MoPt5 (P-62m, No. 189), (10-10) face, slab thickness = 16.6 Å; PBEsol; surface energy σ: 2.29 J/m2
In5GaSb6 (C2), (100) surface, 20.5 Å film; HSE06; E_vac − E_CBM: 4.00 eV
YAl3O6, (100) film, about 10 Å thick (on the ordered crystal's own axes), with In for the outermost Al; HISS (remark: doubtful: the cells may differ in a second way, such as a distortion that only some of them made, so their differences needn't come from the stated change); calculated band gap: 3.67 eV
Ga2Al5P4As3 (P1, No. 1), neutral H interstitial, 28-atom simulation cell; PBEsol; maximum host-atom displacement: 0.491 Å
Sc3Ir2Ga4 (C2/m, No. 12), (001) face, slab thickness = 13.9 Å; r2SCAN; surface energy σ: 1.46 J/m2
Zn15CdS10Te6 (Cm, No. 8), pair in the close arrangement; HSE06; d_min(Cd–Cd): 3.941 Å
RhNiCu4 (P4/mmm, No. 123); PBEsol; DOS near EF (about ±0.4 eV): 0.923 states/eV per atom
Be2SnSiP4 (I-4), (100) surface, 13.1 Å film; PET-OMat-S+D3(BJ) (machine-learned potential); surface energy σ: 1.35 J/m2
C40 TaSi2, Ta-site Re, 1 out of 18; PBEsol; ΔE_sub: 0.79 eV
Mg3Ga (R-3m, No. 166), (10-11) face, slab thickness = 10.4 Å; HSE06 (remark: doubtful: it includes the strain energy of another functional's geometry); surface energy σ: 0.64 J/m2
MgCu2SiSe3Te (Cm, No. 8); r2SCAN; harmonic average of the effective mass of holes over crystal directions: 0.415 m_e
Pt5CdP (P4/mmm, No. 123); mTASK; DOS near EF (about ±0.4 eV): 0.374 states/eV per atom
ilmenite NiTiO3, Ni-site Ir, 1 out of 8; PBEsol; calculated largest energy gap near the Fermi level: 0.584 eV; calculated energy gap between occupied and unoccupied states: 0.000 eV
CrAg3Se4 (P-43m, No. 215), Ag-site Hg, 1 out of 12; r2SCAN; ΔE_sub: -0.35 eV
Ga2PAs (Pm), Sn substituting for P (site 1 of 4), 1 in 8; PET-OMat-S (machine-learned potential); ΔE_sub: 1.74 eV
HfTa2Al2 (P4/mbm), (100) surface, 10.7 Å film; PBEsol; work function Φ: 4.21 eV
Pd2AgZn6 (P-62m, No. 189), (10-10) face, slab thickness = 6.4 Å; vdW-DF-C09 (remark: doubtful: it includes the strain energy of another functional's geometry); surface energy σ: 1.81 J/m2
Mg4Pt5Al (P4/mmm, No. 123), neutral Pt-on-Mg antisite defect (site 1 of 2), 40-atom simulation cell; r2SCAN; mean radial displacement of the defect's first coordination shell (positive outward): 0.017 Å; maximum host-atom displacement: 0.039 Å
TaMoC2 (P-6, No. 174), neutral vacant Mo site (3-fold site), 36-atom simulation cell; SCAN; DOS near EF (about ±0.4 eV): 0.301 states/eV per atom
CdHgZnTe3 (P3m1, No. 156), (11-20) face, slab thickness = 9.0 Å; HSE06@PBE; E_vac − E_CBM: 3.74 eV
V2MoAu, (100) film, about 9 Å thick (on the ordered crystal's own axes), with Cu for the outermost Au; r2SCAN (remark: doubtful); work function Φ: 3.76 eV
Y2Pt2Ga (P4/mbm, No. 127); r2SCAN; DOS near EF (about ±0.4 eV): 0.616 states/eV per atom
LiFePb2O6 (C2/c, No. 15); PBEsol+DMFT (remark: not the ground state); maximum PM-phase persistent d-shell moment: 4.704 μB; maximum equal-time d-shell moment: 4.732 μB
MnFeCo6Ga4 (I4/mmm, No. 139); TM; DOS near EF (about ±0.4 eV): 0.445 states/eV per atom; DOS spin polarization near EF: 27.17 %; largest local spin magnetic moment μ_spin: 2.984 μB
Y6Ge2As3Se (P-1, No. 2), neutral B interstitial, 36-atom simulation cell; LDA; DOS near EF (about ±0.4 eV): 0.284 states/eV per atom
ScTl5S4 (C2/m, No. 12); GLLB-SC; calculated band gap: 1.17 eV
Ga2TeS, free-standing 2D crystal; HSE06; calculated largest energy gap near the Fermi level: 2.113 eV; calculated energy gap between occupied and unoccupied states: 2.113 eV
Rh2In5 (C2/m, No. 12), (100) face, slab thickness = 13.2 Å; BEEF-vdW; DOS near EF (about ±0.2 eV): 0.452 states/eV per atom
MgZnBi, free-standing 2D crystal; HSE06; calculated energy gap between occupied and unoccupied states: 0.000 eV
Y2RuFe3 (P63/mmc), (10-10) surface, 8.7 Å film; PBEsol+DMFT; maximum PM-phase persistent d-shell moment: 2.029 μB; maximum equal-time d-shell moment: 2.439 μB
Na3SmBr6 (R-3, No. 148); PBEsol+SOC; DOS near EF (about ±0.2 eV): 0.817 states/eV per atom; largest local spin magnetic moment μ_spin: 5.073 μB; largest absolute orbital contribution to an atom's magnetic moment: 1.921 μB
Hf5Zn3 (P4/mmm, No. 123), neutral vacant Zn site (8-fold site), in the hafnium-rich limit, using a cell of 32 atoms; PBEsol; defect formation energy: 1.11 eV